Calculated properties

crystal & symmetry & theory & formation energy from the elements [eV per atom] \\
\hline
Cd1 Ga4 Mn1 S8 & P-4, #81 & r2SCAN+rVV10 & -0.88 \\